Relaxed structures from a DFT study of these cases:
- tricarbonyl(cycloheptatriene)molybdenum adsorbed on a full inhibitor layer of ethanol (bound by EtOH → C2H5O* + ½ H2; 6.7 per nm²) on bare TiN(100)
- the reaction Mo(cht)(CO)3 → Mo(cht)(CO)2* + CO* (and then CO leaves to the gas; Mo(cht)(CO)3 = tricarbonyl(cycloheptatriene)molybdenum) at a full inhibitor layer of ethanol (bound by EtOH → C2H5O* + ½ H2; 6.7 per nm²) on bare TiN(100)
- the reaction Mo(cht)(CO)3 → C10H7MoO3* + H* (by C-H scission, on the surface's metal atoms; Mo(cht)(CO)3 = tricarbonyl(cycloheptatriene)molybdenum) at a full inhibitor layer of ethanol (bound by EtOH → C2H5O* + ½ H2; 6.7 per nm²) on bare TiN(100)
- the reaction [C2H5O]* + Mo(cht)(CO)3 → [C2H5O]Mo(cht)(CO)2* + CO (Mo(cht)(CO)3 = tricarbonyl(cycloheptatriene)molybdenum) at a full inhibitor layer of ethanol (bound by EtOH → C2H5O* + ½ H2; 6.7 per nm²) on bare TiN(100)
- tricarbonyl(cycloheptatriene)molybdenum adsorbed on a full inhibitor layer of ethanol (bound by EtOH → C2H5O* + ½ H2; 6.7 per nm²), less one molecule per cell, on bare TiN(100)
- the reaction Mo(cht)(CO)3 → Mo(cht)(CO)2* + CO* (and then CO leaves to the gas; Mo(cht)(CO)3 = tricarbonyl(cycloheptatriene)molybdenum) at a full inhibitor layer of ethanol (bound by EtOH → C2H5O* + ½ H2; 6.7 per nm²), less one molecule per cell, on bare TiN(100)
- the reaction Mo(cht)(CO)3 → C10H7MoO3* + H* (by C-H scission, on the surface's metal atoms; Mo(cht)(CO)3 = tricarbonyl(cycloheptatriene)molybdenum) at a full inhibitor layer of ethanol (bound by EtOH → C2H5O* + ½ H2; 6.7 per nm²), less one molecule per cell, on bare TiN(100)
- the reaction [C2H5O]* + Mo(cht)(CO)3 → [C2H5O]Mo(cht)(CO)2* + CO (Mo(cht)(CO)3 = tricarbonyl(cycloheptatriene)molybdenum) at a full inhibitor layer of ethanol (bound by EtOH → C2H5O* + ½ H2; 6.7 per nm²), less one molecule per cell, on bare TiN(100)

They can include metastable forms and reference structures, such as a clean host or a free molecule. Learned potentials proposed many of the starting structures, and made any amorphous part.

A slab (C34H68MoN80O15Ti80), relaxed in r2SCAN+rVV10 with the first 80 atoms held:
278
Lattice="13.3585 0 0 0 13.3585 0 0 0 30" pbc="T T F"
N 0 0 6
N 6.679 0 6
Ti 4.676 0.668 6
Ti 11.355 0.668 6
N 2.672 1.336 6
N 9.351 1.336 6
Ti 0.668 2.004 6
Ti 7.347 2.004 6
N 5.343 2.672 6
N 12.023 2.672 6
Ti 3.34 3.34 6
Ti 10.019 3.34 6
N 1.336 4.008 6
N 8.015 4.008 6
Ti 6.011 4.676 6
Ti 12.691 4.676 6
N 4.008 5.343 6
N 10.687 5.343 6
Ti 2.004 6.011 6
Ti 8.683 6.011 6
N 0 6.679 6
N 6.679 6.679 6
Ti 4.676 7.347 6
Ti 11.355 7.347 6
N 2.672 8.015 6
N 9.351 8.015 6
Ti 0.668 8.683 6
Ti 7.347 8.683 6
N 5.343 9.351 6
N 12.023 9.351 6
Ti 3.34 10.019 6
Ti 10.019 10.019 6
N 1.336 10.687 6
N 8.015 10.687 6
Ti 6.011 11.355 6
Ti 12.691 11.355 6
N 4.008 12.023 6
N 10.687 12.023 6
Ti 2.004 12.691 6
Ti 8.683 12.691 6
Ti 0 0 8.112
Ti 6.679 0 8.112
N 4.676 0.668 8.112
N 11.355 0.668 8.112
Ti 2.672 1.336 8.112
Ti 9.351 1.336 8.112
N 0.668 2.004 8.112
N 7.347 2.004 8.112
Ti 5.343 2.672 8.112
Ti 12.023 2.672 8.112
N 3.34 3.34 8.112
N 10.019 3.34 8.112
Ti 1.336 4.008 8.112
Ti 8.015 4.008 8.112
N 6.011 4.676 8.112
N 12.691 4.676 8.112
Ti 4.008 5.343 8.112
Ti 10.687 5.343 8.112
N 2.004 6.011 8.112
N 8.683 6.011 8.112
Ti 0 6.679 8.112
Ti 6.679 6.679 8.112
N 4.676 7.347 8.112
N 11.355 7.347 8.112
Ti 2.672 8.015 8.112
Ti 9.351 8.015 8.112
N 0.668 8.683 8.112
N 7.347 8.683 8.112
Ti 5.343 9.351 8.112
Ti 12.023 9.351 8.112
N 3.34 10.019 8.112
N 10.019 10.019 8.112
Ti 1.336 10.687 8.112
Ti 8.015 10.687 8.112
N 6.011 11.355 8.112
N 12.691 11.355 8.112
Ti 4.008 12.023 8.112
Ti 10.687 12.023 8.112
N 2.004 12.691 8.112
N 8.683 12.691 8.112
Ti 4.67 0.641 10.222
Ti 11.349 0.677 10.219
N 9.347 1.332 10.242
Ti 0.668 2.006 10.215
Ti 7.346 2.001 10.231
N 5.346 2.673 10.245
Ti 3.343 3.33 10.223
Ti 10.026 3.366 10.218
N 1.334 4.02 10.235
Ti 12.653 4.647 10.211
Ti 6.02 4.711 10.223
Ti 2.043 6.039 10.216
Ti 8.675 5.976 10.222
N 0.003 6.669 10.233
Ti 4.67 7.318 10.22
Ti 11.35 7.361 10.222
N 9.349 8.013 10.246
Ti 0.669 8.684 10.216
Ti 7.35 8.684 10.228
N 5.347 9.352 10.243
Ti 3.343 10.008 10.219
Ti 10.024 10.045 10.224
N 1.332 10.699 10.233
Ti 12.649 11.324 10.212
Ti 6.02 11.391 10.224
Ti 8.673 12.648 10.226
Ti 2.044 12.719 10.211
N 0.003 13.347 10.233
N 6.682 0.005 10.265
N 2.675 1.342 10.256
N 12.019 2.665 10.257
N 8.012 4 10.263
N 4.011 5.336 10.266
N 10.684 5.351 10.262
N 6.683 6.686 10.261
N 2.675 8.02 10.254
N 12.019 9.345 10.257
N 8.012 10.679 10.268
N 4.011 12.016 10.264
N 10.682 12.028 10.266
Ti 13.355 0.014 12.199
Ti 9.354 1.34 12.209
Ti 5.342 2.668 12.215
Ti 1.332 3.993 12.21
Ti 0 6.699 12.201
Ti 9.357 8.018 12.218
Ti 5.34 9.349 12.209
Ti 1.338 10.673 12.203
N 4.67 0.682 12.318
N 11.36 0.674 12.295
N 0.666 2.002 12.291
N 7.347 1.999 12.309
N 3.333 3.33 12.309
N 10.024 3.323 12.305
N 6.018 4.665 12.304
N 12.704 4.677 12.3
N 1.987 6.013 12.325
N 8.683 6.02 12.304
N 4.673 7.361 12.31
N 11.364 7.359 12.313
N 0.669 8.684 12.294
N 7.346 8.683 12.302
N 3.335 10.009 12.304
N 10.026 10.005 12.325
N 6.007 11.343 12.302
N 12.706 11.358 12.309
N 1.984 12.691 12.31
N 8.68 12.696 12.309
Ti 10.708 5.33 12.53
Ti 3.99 5.352 12.537
Ti 3.988 12.03 12.537
Ti 10.697 12.016 12.542
Ti 2.665 1.345 12.562
Ti 12.031 2.665 12.575
Ti 8.007 4.006 12.567
Ti 6.695 6.679 12.573
Ti 2.67 8.026 12.574
Ti 12.031 9.348 12.578
Ti 8.002 10.671 12.619
Ti 6.69 13.353 12.58
O 10.723 5.483 14.348
O 6.654 0.093 14.393
O 2.501 1.305 14.386
O 12.094 2.661 14.377
O 8.051 3.901 14.369
O 4.014 5.172 14.356
O 6.671 6.794 14.375
O 2.568 8.006 14.386
O 12.229 9.434 14.394
O 7.955 10.636 14.394
O 3.951 11.875 14.351
O 10.707 12.214 14.362
H 4.422 3.197 14.712
H 10.357 7.461 14.74
H 10.624 0.866 14.764
H 0.057 4.933 14.85
H 0.806 9.891 14.907
H 4.187 9.906 14.871
H 0.598 0.787 14.956
H 1.203 3.558 15.009
H 12.99 11.238 14.981
H 1.832 12.863 15.083
H 9.154 13.293 15.137
C 1.65 0.578 15.231
H 6.199 1.917 15.195
H 8.458 2.103 15.245
C 4.622 4.192 15.153
H 5.708 4.359 15.153
H 2.031 6.205 15.169
C 10.188 6.467 15.193
H 0.778 7.473 15.231
H 4.953 7.519 15.2
H 6.327 8.648 15.153
C 13.129 10.167 15.189
C 4.444 10.912 15.242
C 10.253 13.269 15.167
H 4.908 0.698 15.265
H 9.76 3.308 15.3
H 9.103 6.311 15.276
C 6.039 7.6 15.336
H 5.537 11.001 15.272
C 5.991 0.85 15.371
C 8.674 3.173 15.388
C 1.858 7.271 15.351
C 0.35 4.08 15.463
C 12.521 3.15 15.609
H 10.138 9.868 15.645
C 8.14 10.645 15.776
H 8.883 8.646 15.908
H 11.694 3.702 16.074
H 8.398 11.66 16.09
C 9.207 9.652 16.172
H 12.765 2.297 16.258
H 7.188 10.392 16.265
H 0.671 4.466 16.435
H 11.939 6.592 16.441
C 10.863 6.438 16.549
H 2.995 3.999 16.551
C 4.066 4.199 16.564
H 2.761 10.997 16.584
C 3.849 11.092 16.624
C 10.747 13.12 16.594
H 11.84 13.129 16.624
C 1.884 0.945 16.684
C 8.18 3.629 16.747
C 6.435 7.19 16.741
C 2.307 7.638 16.75
C 12.918 9.9 16.666
C 6.456 0.466 16.763
H 7.103 3.476 16.841
H 7.525 0.659 16.885
H 1.689 2.005 16.856
H 8.386 4.689 16.896
H 6.183 6.144 16.918
H 7.507 7.307 16.906
H 3.369 7.417 16.87
H 2.151 8.699 16.943
H 13.025 8.84 16.899
H 6.278 12.764 16.948
H 2.921 0.742 16.957
H 4.231 5.166 17.043
H 10.7 5.478 17.045
H 11.923 10.221 16.971
H 4.093 12.076 17.026
H 10.401 12.183 17.034
H 10.381 0.589 17.208
H 4.551 3.425 17.166
H 10.471 7.224 17.199
H 1.232 0.357 17.337
H 9.382 9.683 17.251
H 4.233 10.33 17.307
H 0.294 10.457 17.255
H 5.915 1.045 17.516
H 8.671 3.067 17.545
H 1.745 7.069 17.493
H 5.908 7.802 17.478
H 10.877 2.816 17.943
H 13.16 3.209 18.406
C 11.204 2.63 18.959
O 13.083 6.746 19.077
C 12.536 2.877 19.229
H 9.309 1.76 19.381
O 8.782 5.738 19.43
C 12.479 5.902 19.586
C 9.772 5.302 19.825
C 10.287 1.836 19.856
H 10.656 0.81 19.989
C 13.171 2.894 20.515
H 0.88 3.078 20.515
Mo 11.452 4.506 20.523
C 10.128 2.535 21.183
H 9.12 2.666 21.561
C 12.556 2.852 21.775
C 11.407 5.804 22.004
C 11.155 2.768 22.073
H 13.211 3.011 22.623
O 11.412 6.586 22.853
H 10.885 3.038 23.088

A slab (C34H68MoN80O15Ti80), relaxed in r2SCAN+rVV10 with the first 80 atoms held:
278
Lattice="13.3585 0 0 0 13.3585 0 0 0 30" pbc="T T F"
N 0 0 6
N 6.679 0 6
Ti 4.676 0.668 6
Ti 11.355 0.668 6
N 2.672 1.336 6
N 9.351 1.336 6
Ti 0.668 2.004 6
Ti 7.347 2.004 6
N 5.343 2.672 6
N 12.023 2.672 6
Ti 3.34 3.34 6
Ti 10.019 3.34 6
N 1.336 4.008 6
N 8.015 4.008 6
Ti 6.011 4.676 6
Ti 12.691 4.676 6
N 4.008 5.343 6
N 10.687 5.343 6
Ti 2.004 6.011 6
Ti 8.683 6.011 6
N 0 6.679 6
N 6.679 6.679 6
Ti 4.676 7.347 6
Ti 11.355 7.347 6
N 2.672 8.015 6
N 9.351 8.015 6
Ti 0.668 8.683 6
Ti 7.347 8.683 6
N 5.343 9.351 6
N 12.023 9.351 6
Ti 3.34 10.019 6
Ti 10.019 10.019 6
N 1.336 10.687 6
N 8.015 10.687 6
Ti 6.011 11.355 6
Ti 12.691 11.355 6
N 4.008 12.023 6
N 10.687 12.023 6
Ti 2.004 12.691 6
Ti 8.683 12.691 6
Ti 0 0 8.112
Ti 6.679 0 8.112
N 4.676 0.668 8.112
N 11.355 0.668 8.112
Ti 2.672 1.336 8.112
Ti 9.351 1.336 8.112
N 0.668 2.004 8.112
N 7.347 2.004 8.112
Ti 5.343 2.672 8.112
Ti 12.023 2.672 8.112
N 3.34 3.34 8.112
N 10.019 3.34 8.112
Ti 1.336 4.008 8.112
Ti 8.015 4.008 8.112
N 6.011 4.676 8.112
N 12.691 4.676 8.112
Ti 4.008 5.343 8.112
Ti 10.687 5.343 8.112
N 2.004 6.011 8.112
N 8.683 6.011 8.112
Ti 0 6.679 8.112
Ti 6.679 6.679 8.112
N 4.676 7.347 8.112
N 11.355 7.347 8.112
Ti 2.672 8.015 8.112
Ti 9.351 8.015 8.112
N 0.668 8.683 8.112
N 7.347 8.683 8.112
Ti 5.343 9.351 8.112
Ti 12.023 9.351 8.112
N 3.34 10.019 8.112
N 10.019 10.019 8.112
Ti 1.336 10.687 8.112
Ti 8.015 10.687 8.112
N 6.011 11.355 8.112
N 12.691 11.355 8.112
Ti 4.008 12.023 8.112
Ti 10.687 12.023 8.112
N 2.004 12.691 8.112
N 8.683 12.691 8.112
Ti 4.67 0.642 10.224
Ti 11.35 0.678 10.218
N 9.347 1.332 10.243
Ti 0.669 2.006 10.215
Ti 7.345 2.002 10.232
N 5.346 2.673 10.245
Ti 3.343 3.329 10.223
Ti 10.025 3.366 10.219
N 1.334 4.02 10.235
Ti 12.653 4.648 10.211
Ti 6.021 4.71 10.223
Ti 2.042 6.039 10.216
Ti 8.676 5.976 10.222
N 0.003 6.669 10.233
Ti 4.669 7.319 10.22
Ti 11.351 7.361 10.223
N 9.349 8.013 10.246
Ti 0.669 8.684 10.216
Ti 7.35 8.685 10.229
N 5.347 9.352 10.243
Ti 3.342 10.008 10.219
Ti 10.024 10.045 10.223
N 1.333 10.699 10.233
Ti 12.65 11.324 10.211
Ti 6.02 11.391 10.225
Ti 8.673 12.649 10.226
Ti 2.044 12.719 10.21
N 0.003 13.347 10.232
N 6.682 0.006 10.265
N 2.675 1.342 10.257
N 12.02 2.666 10.257
N 8.013 4 10.263
N 4.011 5.336 10.266
N 10.684 5.351 10.263
N 6.683 6.686 10.261
N 2.675 8.021 10.254
N 12.019 9.345 10.258
N 8.012 10.68 10.269
N 4.011 12.016 10.264
N 10.682 12.028 10.266
Ti 13.356 0.015 12.199
Ti 9.354 1.339 12.21
Ti 5.341 2.671 12.219
Ti 1.332 3.992 12.212
Ti 0 6.699 12.202
Ti 9.357 8.019 12.218
Ti 5.34 9.349 12.21
Ti 1.338 10.673 12.203
N 4.669 0.683 12.319
N 11.362 0.675 12.291
N 0.667 2.002 12.29
N 7.347 2 12.312
N 3.331 3.33 12.307
N 10.025 3.322 12.306
N 6.021 4.666 12.303
N 12.704 4.676 12.3
N 1.988 6.014 12.326
N 8.683 6.02 12.305
N 4.673 7.362 12.31
N 11.364 7.359 12.314
N 0.669 8.684 12.294
N 7.347 8.684 12.302
N 3.334 10.009 12.305
N 10.026 10.005 12.325
N 6.007 11.343 12.302
N 12.705 11.358 12.31
N 1.985 12.692 12.311
N 8.679 12.697 12.307
Ti 10.708 5.329 12.528
Ti 3.988 5.356 12.53
Ti 3.987 12.031 12.535
Ti 10.7 12.014 12.534
Ti 2.664 1.346 12.567
Ti 12.03 2.664 12.575
Ti 8.009 4.005 12.574
Ti 6.696 6.677 12.567
Ti 2.67 8.027 12.576
Ti 12.031 9.349 12.578
Ti 8.003 10.673 12.619
Ti 6.689 13.354 12.583
O 4.029 5.164 14.348
O 10.721 5.48 14.35
O 6.65 0.091 14.393
O 2.495 1.306 14.392
O 12.097 2.658 14.377
O 8.056 3.903 14.378
O 6.669 6.794 14.372
O 2.567 8.003 14.388
O 12.229 9.435 14.395
O 7.962 10.641 14.395
O 3.95 11.874 14.35
O 10.697 12.228 14.357
H 4.537 3.198 14.623
H 10.519 0.89 14.668
H 10.369 7.459 14.741
H 0.124 4.919 14.842
H 0.809 9.878 14.906
H 4.209 9.905 14.855
H 0.594 0.775 14.958
H 1.218 3.503 14.999
H 13.005 11.235 14.973
C 4.674 4.183 15.114
H 5.748 4.404 15.139
H 2.045 6.187 15.147
H 4.949 7.572 15.147
H 6.353 8.664 15.123
H 1.834 12.854 15.066
H 9.102 13.265 15.108
C 10.201 13.294 15.119
C 1.647 0.565 15.229
H 6.209 1.907 15.22
C 10.184 6.466 15.189
H 0.789 7.45 15.246
C 13.135 10.164 15.186
C 4.449 10.911 15.237
H 4.907 0.7 15.27
H 8.453 2.106 15.262
H 9.757 3.308 15.321
H 9.096 6.322 15.259
C 1.871 7.248 15.35
C 6.033 7.626 15.307
H 5.54 11.016 15.278
C 5.99 0.841 15.382
C 8.671 3.176 15.403
C 0.385 4.055 15.454
C 12.526 3.167 15.601
H 10.138 9.844 15.642
C 8.148 10.641 15.776
H 8.87 8.633 15.9
H 11.711 3.755 16.04
H 8.418 11.651 16.097
C 9.205 9.636 16.167
H 12.742 2.325 16.273
H 7.194 10.396 16.265
H 0.719 4.42 16.43
H 3.033 3.817 16.46
C 4.087 4.087 16.506
H 11.926 6.548 16.451
C 10.73 13.241 16.539
H 11.823 13.284 16.532
C 10.846 6.432 16.551
H 2.751 10.955 16.561
C 3.836 11.069 16.614
C 1.878 0.908 16.69
C 6.38 7.218 16.726
C 2.336 7.588 16.75
C 12.922 9.905 16.665
C 6.448 0.435 16.77
H 7.091 3.485 16.848
C 8.17 3.628 16.763
H 3.402 7.374 16.849
H 7.517 0.618 16.899
H 2.927 0.755 16.948
H 1.627 1.948 16.905
H 8.384 4.687 16.918
H 6.068 6.19 16.913
H 7.455 7.286 16.903
H 13.007 8.843 16.899
H 6.26 12.733 16.941
H 4.173 5.037 17.036
H 2.171 8.642 16.973
H 11.933 10.248 16.971
H 4.058 12.054 17.027
H 10.429 12.317 17.038
H 10.351 0.729 17.119
H 4.602 3.32 17.09
H 10.651 5.482 17.058
H 10.478 7.241 17.187
H 9.382 9.662 17.247
H 1.271 0.258 17.327
H 4.226 10.308 17.295
H 0.311 10.447 17.25
H 5.872 7.87 17.442
H 5.909 1.009 17.528
H 1.793 6.992 17.485
H 8.649 3.048 17.558
H 10.987 3.13 17.984
H 12.654 1.518 18.312
O 13.011 6.704 18.929
C 11.233 2.912 19.017
C 12.233 1.947 19.212
O 2.538 3.788 19.339
C 12.941 5.665 19.43
H 10.079 4.606 19.599
C 1.444 3.806 19.709
C 10.606 3.746 20
H 0.434 1.014 20.326
Mo 12.929 3.904 20.313
C 12.862 1.561 20.441
C 10.734 3.653 21.372
C 12.499 1.947 21.716
H 10.377 1.595 21.926
H 10.312 4.463 21.954
C 0.164 4.791 21.983
C 11.11 2.391 22.109
H 13.184 1.688 22.514
O 0.465 5.271 22.985
H 11.099 2.594 23.179

A slab (C24H60N80O12Ti80), relaxed in r2SCAN+rVV10 with the first 80 atoms held:
256
Lattice="13.3585 0 0 0 13.3585 0 0 0 25" pbc="T T F"
N 0 0 6
N 6.679 0 6
Ti 4.676 0.668 6
Ti 11.355 0.668 6
N 2.672 1.336 6
N 9.351 1.336 6
Ti 0.668 2.004 6
Ti 7.347 2.004 6
N 5.343 2.672 6
N 12.023 2.672 6
Ti 3.34 3.34 6
Ti 10.019 3.34 6
N 1.336 4.008 6
N 8.015 4.008 6
Ti 6.011 4.676 6
Ti 12.691 4.676 6
N 4.008 5.343 6
N 10.687 5.343 6
Ti 2.004 6.011 6
Ti 8.683 6.011 6
N 0 6.679 6
N 6.679 6.679 6
Ti 4.676 7.347 6
Ti 11.355 7.347 6
N 2.672 8.015 6
N 9.351 8.015 6
Ti 0.668 8.683 6
Ti 7.347 8.683 6
N 5.343 9.351 6
N 12.023 9.351 6
Ti 3.34 10.019 6
Ti 10.019 10.019 6
N 1.336 10.687 6
N 8.015 10.687 6
Ti 6.011 11.355 6
Ti 12.691 11.355 6
N 4.008 12.023 6
N 10.687 12.023 6
Ti 2.004 12.691 6
Ti 8.683 12.691 6
Ti 0 0 8.112
Ti 6.679 0 8.112
N 4.676 0.668 8.112
N 11.355 0.668 8.112
Ti 2.672 1.336 8.112
Ti 9.351 1.336 8.112
N 0.668 2.004 8.112
N 7.347 2.004 8.112
Ti 5.343 2.672 8.112
Ti 12.023 2.672 8.112
N 3.34 3.34 8.112
N 10.019 3.34 8.112
Ti 1.336 4.008 8.112
Ti 8.015 4.008 8.112
N 6.011 4.676 8.112
N 12.691 4.676 8.112
Ti 4.008 5.343 8.112
Ti 10.687 5.343 8.112
N 2.004 6.011 8.112
N 8.683 6.011 8.112
Ti 0 6.679 8.112
Ti 6.679 6.679 8.112
N 4.676 7.347 8.112
N 11.355 7.347 8.112
Ti 2.672 8.015 8.112
Ti 9.351 8.015 8.112
N 0.668 8.683 8.112
N 7.347 8.683 8.112
Ti 5.343 9.351 8.112
Ti 12.023 9.351 8.112
N 3.34 10.019 8.112
N 10.019 10.019 8.112
Ti 1.336 10.687 8.112
Ti 8.015 10.687 8.112
N 6.011 11.355 8.112
N 12.691 11.355 8.112
Ti 4.008 12.023 8.112
Ti 10.687 12.023 8.112
N 2.004 12.691 8.112
N 8.683 12.691 8.112
Ti 4.67 0.642 10.221
Ti 11.349 0.68 10.219
N 9.347 1.333 10.243
Ti 0.667 2.007 10.215
Ti 7.348 2.002 10.232
N 5.347 2.673 10.244
Ti 3.343 3.33 10.222
Ti 10.026 3.366 10.222
N 1.333 4.02 10.235
Ti 12.652 4.646 10.213
Ti 6.02 4.71 10.222
Ti 2.042 6.038 10.215
Ti 8.676 5.975 10.223
N 0.003 6.668 10.234
Ti 4.67 7.318 10.22
Ti 11.351 7.36 10.223
N 9.349 8.013 10.246
Ti 0.669 8.683 10.215
Ti 7.35 8.684 10.228
N 5.346 9.352 10.243
Ti 3.343 10.008 10.218
Ti 10.024 10.044 10.222
N 1.333 10.699 10.233
Ti 12.65 11.324 10.21
Ti 6.02 11.391 10.224
Ti 8.674 12.649 10.226
Ti 2.044 12.719 10.209
N 0.002 13.347 10.233
N 6.682 0.005 10.264
N 2.675 1.342 10.255
N 12.019 2.666 10.257
N 8.013 4 10.263
N 4.011 5.336 10.266
N 10.684 5.351 10.265
N 6.683 6.685 10.261
N 2.675 8.02 10.255
N 12.019 9.345 10.258
N 8.012 10.679 10.268
N 4.011 12.016 10.264
N 10.682 12.028 10.266
Ti 13.356 0.013 12.198
Ti 9.354 1.34 12.213
Ti 5.342 2.669 12.214
Ti 1.332 3.993 12.211
Ti 0 6.7 12.202
Ti 9.357 8.019 12.218
Ti 5.34 9.35 12.209
Ti 1.338 10.672 12.202
N 4.67 0.682 12.316
N 11.362 0.674 12.291
N 0.666 2.003 12.292
N 7.347 1.999 12.31
N 3.333 3.33 12.308
N 10.026 3.323 12.311
N 6.018 4.665 12.306
N 12.705 4.674 12.305
N 1.988 6.013 12.323
N 8.683 6.02 12.307
N 4.673 7.362 12.311
N 11.364 7.36 12.315
N 0.669 8.684 12.294
N 7.346 8.683 12.301
N 3.334 10.01 12.304
N 10.026 10.005 12.324
N 6.008 11.343 12.3
N 12.705 11.359 12.309
N 1.984 12.691 12.311
N 8.679 12.696 12.306
Ti 10.709 5.329 12.533
Ti 3.991 5.354 12.535
Ti 3.986 12.031 12.533
Ti 10.699 12.014 12.536
Ti 2.665 1.346 12.562
Ti 12.032 2.66 12.593
Ti 8.006 4.005 12.575
Ti 6.696 6.679 12.569
Ti 2.67 8.026 12.566
Ti 12.03 9.35 12.572
Ti 8.003 10.672 12.617
Ti 6.689 13.352 12.578
O 3.954 11.87 14.349
O 6.65 0.093 14.389
O 2.514 1.308 14.383
O 12.093 2.634 14.391
O 8.046 3.9 14.376
O 4.017 5.179 14.356
O 10.734 5.485 14.354
O 6.669 6.803 14.375
O 2.555 8.002 14.385
O 12.228 9.443 14.391
O 7.955 10.638 14.392
O 10.692 12.228 14.357
H 10.519 0.887 14.682
H 4.446 3.205 14.698
H 10.422 7.468 14.76
H 4.203 9.891 14.82
H 0.025 4.899 14.917
H 0.805 9.898 14.905
H 0.633 0.782 15.012
H 12.998 11.252 14.953
H 1.185 3.535 15.051
C 4.635 4.199 15.148
H 1.968 6.186 15.097
H 6.279 8.668 15.108
H 1.872 12.857 15.079
H 9.085 13.266 15.078
C 10.183 13.291 15.119
C 1.693 0.569 15.249
H 4.9 0.719 15.238
H 6.217 1.913 15.213
H 5.718 4.376 15.151
C 10.219 6.477 15.201
H 0.734 7.472 15.166
H 4.925 7.514 15.16
C 13.128 10.183 15.177
C 4.436 10.89 15.225
H 8.475 2.111 15.262
H 9.77 3.324 15.287
H 9.129 6.353 15.275
C 1.808 7.249 15.305
C 6.008 7.619 15.306
H 5.527 10.992 15.288
C 5.983 0.848 15.367
C 8.688 3.183 15.393
C 0.327 4.038 15.516
C 12.512 3.09 15.643
H 10.15 9.913 15.64
C 8.133 10.633 15.774
H 8.931 8.653 15.887
H 11.675 3.606 16.128
H 8.363 11.65 16.103
C 9.226 9.665 16.163
H 12.775 2.224 16.265
H 7.186 10.348 16.256
H 3.002 3.997 16.538
H 0.645 4.4 16.498
H 11.957 6.54 16.47
H 2.715 10.91 16.517
C 4.075 4.189 16.556
C 10.876 6.42 16.567
C 3.8 11.018 16.594
C 10.672 13.226 16.553
H 11.764 13.247 16.582
C 1.985 0.92 16.695
C 6.39 7.246 16.726
C 2.226 7.561 16.727
C 12.907 9.942 16.657
C 6.412 0.432 16.762
C 8.215 3.638 16.76
H 7.479 0.609 16.913
H 3.039 0.738 16.915
H 1.772 1.971 16.897
H 7.147 3.45 16.887
H 8.388 4.708 16.885
H 6.17 6.194 16.913
H 3.282 7.324 16.864
H 7.455 7.407 16.905
H 12.973 8.879 16.893
H 6.216 12.729 16.921
H 2.075 8.616 16.958
H 11.924 10.303 16.957
H 4.017 11.991 17.037
H 10.334 12.31 17.042
H 10.295 0.723 17.121
H 4.553 3.402 17.147
H 4.245 5.146 17.051
H 10.675 5.464 17.056
H 10.499 7.22 17.208
H 9.397 9.69 17.243
H 0.303 10.474 17.243
H 4.174 10.238 17.262
H 1.382 0.304 17.369
H 1.644 6.964 17.435
H 5.827 7.852 17.441
H 5.861 1.002 17.514
H 8.753 3.103 17.547
